Computed values

Crystal  Space group  System  Functional  Lowest optical phonon at the zone centre (negative if imaginary) [cm⁻¹]
Au2BaPd  R-3m, #166  -  PET-MAD-S 1.6 (machine-learned potential)  57.40
PbSiSnSr2  Pm, #6  on the lattice of Sr2SnSiGe  HSE06 hybrid DFT  48.93